Calculated properties

According to DFT-PBEsol, ZrTi2N3 in P2/m, No. 10 has an energy of formation of -1.90 eV/atom.

At the r2SCAN+D3(BJ) level, ordered In0.5Ga0.5Se0.5Te0.5 in R3m, No. 160 (remark: doubtful: it includes the strain energy of another functional's geometry) shows an energy of formation of -0.47 eV/atom.